Task: estimate the MS-PBEl result for TaReMoP3 in Cm.
Answer: average DOS within approximately ±0.2 eV of the Fermi level 0.407 states/eV per atom

Task: estimate the DFT (PBEsol) result for BaLaGa4 in P6/mmm.
Answer: ρλ figure of merit for basal-plane transport 21.26 10⁻¹⁶ Ω m², ρ × λ parallel to the c axis 325.2 10⁻¹⁶ Ω m², Hill-averaged Poisson ratio 0.206, speed of sound (longitudinal, polycrystalline) 4.223 km s⁻¹, polycrystalline transverse sound velocity 2.570 km s⁻¹ and Debye temperature Θ_D from the average sound velocity 287.8 K

Q: What does SevenNet-0+D3(BJ) (machine-learned potential) give for ScCuOS in No. 129 (P = 5 GPa)?
A: The mean atomic volume is 12.4 Å3/atom.

Q: What does SevenNet-0+D3(BJ) (machine-learned potential) give for PbCd3Se2S2 in C2?
A: The E_f is -0.56 eV atom⁻¹.

Task: estimate the vdW-DF-cx result for the yttrium aluminum silicide YAlSi in No. 109.
Answer: E_f -0.66 eV atom⁻¹

When unstrained In2S3 (β, I41/amd) is measured, the band gap is 2.0 eV.
Task: estimate the HSE06 hybrid DFT result for corundum-type In2S3 (+1.5% shear deformation between [0001] and [1-100]).
Answer: calculated band gap 1.45 eV

Q: What does r2SCAN meta-GGA give for ZrAuGa intermetallic in No. 216 (under uniaxial strain of -0.75% in the [001] direction)?
A: The mass density is 9.693 g/cm3, the mean nearest-neighbour distance is 2.711 Å, the smallest first-neighbour distance of gold is 2.711 Å, the longest Au bond length in the first coordination shell is 2.711 Å and the average lateral strain is 0.277 %.

Task: estimate the HSE06 hybrid DFT result for TiV2Ru in F-43m.
Answer: average DOS within approximately ±0.2 eV of the Fermi level 0.952 states/eV per atom, average electron speed at the Fermi level 4.434 10⁵ m/s, elastic modulus C11 300.4 GPa, elastic modulus C12 185.0 GPa and elastic modulus C44 -27.22 GPa

Q: What does SevenNet-0 (machine-learned potential) give for AgAl2O3Br in No. 8?
A: The E_f is -2.04 eV atom⁻¹.

Q: What does rSCAN give for the cesium potassium sodium sulfide CsKNa2S2 in No. 99?
A: The calculated minimum direct band gap is 2.908 eV.

Task: estimate the r2SCAN+rVV10 result for In2Ga2Te5S in No. 8.
Answer: mean atomic volume 30.6 Å3/atom

Task: estimate the r2SCAN meta-GGA result for ZrPtIn intermetallic in No. 216.
Answer: E_f -0.86 eV atom⁻¹

Task: estimate the DFT (PBEsol) result for Ta9Sn2Pb in C2/m.
Answer: average distance from Sn to its 12 nearest neighbors 2.976 Å and average distance from Pb to its 12 nearest neighbors 2.990 Å

Task: estimate the r2SCAN meta-GGA result for Mg4SSe2Te in No. 115.
Answer: harmonic average of the effective mass of holes over crystal directions 0.696 mₑ, shear modulus (VRH average) 17.08 GPa, E_VRH 45.91 GPa, elastic modulus C11 78.85 GPa and elastic modulus C12 28.23 GPa

Q: What does DFT (PBEsol) give for BiTaO4 in C2/c?
A: The maximum zone-centre phonon frequency ω_max of the modelled cell is 748.3 cm⁻¹.

Task: estimate the r2SCAN meta-GGA result for Ta2W2Ir intermetallic in No. 139.
Answer: frequency of the lowest Γ-point optical mode (negative values denote imaginary frequencies) 97.68 cm⁻¹

Task: estimate the HSE06 hybrid DFT result for the beryllium sulfide BeS in No. 136 (under biaxial strain of +4.5% in the (001) plane).
Answer: calculated minimum direct band gap 5.211 eV

Task: estimate the DFT (PBEsol) result for BeZnS2 in R3m (+0.8% biaxial strain in the (0001) plane).
Answer: mean atomic volume 16.8 Å3/atom

Q: What does r2SCAN meta-GGA give for GeCO2Cl in C2/m (on the lattice of PbCO2Cl)?
A: The calculated band gap is 2.55 eV.

Task: estimate the DFT (PBEsol) result for MoTa3 intermetallic in No. 71 (P = 8 GPa) (remark: without LO-TO splitting).
Answer: ω_max(Γ) 227 cm⁻¹

Q: What does DFT (PBEsol) give for W2CuGa in Pmmm?
A: The E_f is 0.27 eV atom⁻¹.

Experimentally, unstrained Pt (Fm-3m) has a plasma energy of 6.6 eV (300 K, infrared Drude fit).
Task: estimate the r2SCAN meta-GGA result for face-centered cubic Pt (+1% biaxial strain parallel to (110), zero out-of-plane strain).
Answer: average DOS within approximately ±0.2 eV of the Fermi level 1.793 states/eV per atom, average electron speed at the Fermi level 4.266 10⁵ m/s, polarization-averaged intraband plasma energy 8.657 eV, ⟨ρλ⟩ (orientational average) 3.671 10⁻¹⁶ Ω m², strain energy 5.511 meV atom⁻¹ and average in-plane normal stress (+ tensile, − compressive) 5.455 GPa

Task: estimate the DFT (PBEsol) result for HfNbCSb in P63mc.
Answer: elastic modulus C33 290.0 GPa, elastic modulus C44 132.8 GPa, Hill-averaged Poisson ratio 0.273, speed of sound (longitudinal, polycrystalline) 5.304 km s⁻¹, polycrystalline transverse sound velocity 2.964 km s⁻¹ and Debye temperature Θ_D from the average sound velocity 388.1 K

Q: What does rVV10 give for the manganese silicide MnSi2 in No. 123?
A: The E_f is -0.23 eV atom⁻¹.